DFT results

Compound, Space group, Functional, Remark, Calculated band gap E_g [eV], experiment
N2 S1 Th2, P-3m1, DFT-HSE06, -, 2.42, -
Co1 O8 Ru1 Sr4, Cmmm, DFT-HSE06, -, 2.57, -
KLiHgBr4, P21/m, r²SCAN+rVV10, -, 2.56, -
KNaAmTaO5, P4/nmm, DFT-HSE06, -, 3.65, -
Bi2 Ca1 F8, C2/m, DFT-HSE06, -, 5.88, -
F6 In1 La1, Fm-3m, DFT-HSE06, -, 8.15, -
cubic perovskite RbPbF3, Pm-3m, DFT-HSE06, -, 3.94, -
S2 Sc4 Te1, Cmcm, DFT-HSE06, -, 0.00, -
Ag1 Cl6 K2 V1, I4/m, DFT-HSE06, -, 2.90, -
Ga3 Mg4 Pd1, P4/mmm, DFT-r2SCAN, -, 0.00, -
F4 H8 N2 O1 V1, Pna2_1, DFT-HSE06, -, 4.10, -
In2 Ir1 Rh1, P4/mmm, DFT-HSE06, -, 0.00, -
Ba4 Co1 O30 Ta10, Imm2, DFT-HSE06, -, 3.90, -
CsErMnBr6, P312, r²SCAN+U+rVV10, 4f levels left out, 4.19, -
Co5 Cu1 Ti6, Immm, DFT-r2SCAN, -, 0.00, -
Ba5 F1 Mg2 Sb5, Cmcm, DFT-HSE06, -, 0.37, -
Cl6 Cu1 Re1, C2/m, DFT-HSE06, -, 1.21, -
Tl2AgAl3F12, R-3m, DFT-HSE06, -, 5.64, -
F12 Ni1 V2, P-1, DFT-HSE06, -, 3.32, -
Bi2MoO6, Pbca, DFT-r2SCAN, -, 0.50, "Bi2MoO6 (Pca21): optical gap 2.66 eV (powder, microspheres, Tauc plot)"
Ba3 O9 Sb2 Zn1, P-3m1, DFT-HSE06, -, 1.93, -
Sb1 Se3 Sr1, P2_12_12_1, DFT-HSE06, -, 0.91, -
C18H22N2O4, P-1, DFT-HSE06, -, 5.27, -
double perovskite Ba2ScNbO6, Fm-3m, DFT-HSE06, -, 4.23, -
cubic PbZrO3, Pm-3m, GW (G₀W₀@r²SCAN), -, 3.60, -
Ag1 F8 Ge1 Li2, Cmmm, DFT-HSE06, -, 3.06, -
Er2CdGe2, P4/mbm, DFT-HSE06, 4f levels left out, 0.00, -
H1 O1 Y1, R-3m, DFT-HSE06, -, 4.07, "H1 O1 Y1 (fcc): optical gap 3.6 eV (film, direct allowed transitions, approximate value)"
Pu1 Te6 Tl3 Y2, C2/m, DFT-HSE06, -, 1.19, -
Ag3 Cu1 S2, P1, DFT-HSE06, -, 1.47, "Ag3 Cu1 S2 (jalpaite, I41/amd): optical gap 1.05 eV (optical reflectance)"
NaUF6, Fm-3m, DFT-HSE06, -, 4.35, -
Co1 Ge1 O6 Rh2, R3, DFT-HSE06, -, 3.01, -